First-principles data

Ca1 Ge1 Sn1 in Cmcm | r²SCAN | Im ε<sub>inter</sub> at ħω = 0.5 eV: 50 | Im ε<sub>inter</sub> at ħω = 0.75 eV: 41 | Im ε<sub>inter</sub> at ħω = 1 eV: 29 | Im ε<sub>inter</sub> at ħω = 1.25 eV: 25 | Im ε<sub>inter</sub> at ħω = 1.5 eV: 24 | Im ε<sub>inter</sub> at ħω = 2 eV: 16
Ba1 Cu1 Ga2 Zn1 in I-4m2 | r²SCAN | Im ε<sub>inter</sub> at ħω = 0.5 eV: 44 | Im ε<sub>inter</sub> at ħω = 0.75 eV: 34 | Im ε<sub>inter</sub> at ħω = 1 eV: 24 | Im ε<sub>inter</sub> at ħω = 1.25 eV: 23 | Im ε<sub>inter</sub> at ħω = 1.5 eV: 19 | Im ε<sub>inter</sub> at ħω = 2 eV: 14
Nb1 Ta2 Te6 in C2/m | r2SCAN+rVV10 | Im ε<sub>inter</sub> at ħω = 0.5 eV: 39 | Im ε<sub>inter</sub> at ħω = 0.75 eV: 26 | Im ε<sub>inter</sub> at ħω = 1 eV: 15 | Im ε<sub>inter</sub> at ħω = 1.25 eV: 10 | Im ε<sub>inter</sub> at ħω = 1.5 eV: 9.9 | Im ε<sub>inter</sub> at ħω = 2 eV: 12
In1 Sb2 Ti5 in I4/mcm | r²SCAN | Im ε<sub>inter</sub> at ħω = 0.5 eV: 52 | Im ε<sub>inter</sub> at ħω = 0.75 eV: 48 | Im ε<sub>inter</sub> at ħω = 1 eV: 34 | Im ε<sub>inter</sub> at ħω = 1.25 eV: 29 | Im ε<sub>inter</sub> at ħω = 1.5 eV: 22 | Im ε<sub>inter</sub> at ħω = 2 eV: 15
Co3 P2 in P-4m2 | r²SCAN | Im ε<sub>inter</sub> at ħω = 0.5 eV: 52 | Im ε<sub>inter</sub> at ħω = 0.75 eV: 25 | Im ε<sub>inter</sub> at ħω = 1 eV: 21 | Im ε<sub>inter</sub> at ħω = 1.25 eV: 19 | Im ε<sub>inter</sub> at ħω = 1.5 eV: 25 | Im ε<sub>inter</sub> at ħω = 2 eV: 27
Ga5 In4 Zn1 in C2 | r²SCAN | Im ε<sub>inter</sub> at ħω = 0.5 eV: 210 | Im ε<sub>inter</sub> at ħω = 0.75 eV: 135 | Im ε<sub>inter</sub> at ħω = 1 eV: 104 | Im ε<sub>inter</sub> at ħω = 1.25 eV: 76 | Im ε<sub>inter</sub> at ħω = 1.5 eV: 47 | Im ε<sub>inter</sub> at ħω = 2 eV: 23
LaTiPd6 in P4/mmm | r²SCAN | Im ε<sub>inter</sub> at ħω = 0.5 eV: 8.9 | Im ε<sub>inter</sub> at ħω = 0.75 eV: 8.6 | Im ε<sub>inter</sub> at ħω = 1 eV: 14 | Im ε<sub>inter</sub> at ħω = 1.25 eV: 25 | Im ε<sub>inter</sub> at ħω = 1.5 eV: 34 | Im ε<sub>inter</sub> at ħω = 2 eV: 31
Rh1 Ta8 in I4/mmm | r²SCAN | Im ε<sub>inter</sub> at ħω = 0.5 eV: 136 | Im ε<sub>inter</sub> at ħω = 0.75 eV: 54 | Im ε<sub>inter</sub> at ħω = 1 eV: 41 | Im ε<sub>inter</sub> at ħω = 1.25 eV: 39 | Im ε<sub>inter</sub> at ħω = 1.5 eV: 32 | Im ε<sub>inter</sub> at ħω = 2 eV: 22
B2 Co5 Mg2 Si1 in P4/mbm | r²SCAN | Im ε<sub>inter</sub> at ħω = 0.5 eV: 62 | Im ε<sub>inter</sub> at ħω = 0.75 eV: 29 | Im ε<sub>inter</sub> at ħω = 1 eV: 22 | Im ε<sub>inter</sub> at ħω = 1.25 eV: 25 | Im ε<sub>inter</sub> at ħω = 1.5 eV: 24 | Im ε<sub>inter</sub> at ħω = 2 eV: 17
Y2ZrCu4Si4 in Immm | r²SCAN | Im ε<sub>inter</sub> at ħω = 3 eV: 15 | Im ε<sub>inter</sub> at ħω = 5 eV: 11
Au8 Si1 Zn2 in Immm | r²SCAN | Im ε<sub>inter</sub> at ħω = 0.5 eV: 87 | Im ε<sub>inter</sub> at ħω = 0.75 eV: 54 | Im ε<sub>inter</sub> at ħω = 1 eV: 29 | Im ε<sub>inter</sub> at ħω = 1.25 eV: 24 | Im ε<sub>inter</sub> at ħω = 1.5 eV: 22 | Im ε<sub>inter</sub> at ħω = 2 eV: 12
Fe1 Ge1 Ir4 Zn2 in P4/mmm | r²SCAN | Im ε<sub>inter</sub> at ħω = 0.5 eV: 15 | Im ε<sub>inter</sub> at ħω = 0.75 eV: 15 | Im ε<sub>inter</sub> at ħω = 1 eV: 24 | Im ε<sub>inter</sub> at ħω = 1.25 eV: 24 | Im ε<sub>inter</sub> at ħω = 1.5 eV: 26 | Im ε<sub>inter</sub> at ħω = 2 eV: 22